First-principles data

compound, symmetry, system, method, result
LiMn2Te3, R3m, -, r²SCAN, formation energy from the elements -0.64 eV/atom
Cu9Au5, R-3m, -, r²SCAN, calculated density 13.25 g/cm3; decomposition energy (negative if stable) 111 meV per atom; cohesive energy (E_coh) 3.66 eV/atom; density of states at the Fermi energy 0.33 per eV per atom
iron zirconium telluride (FeZrTe), F-43m, -, HSEsol, magnetization M 0.00 μB per atom
Ge7P16Se7, Pm, (001) surface, r2SCAN+rVV10, E_surf 0.21 J/m²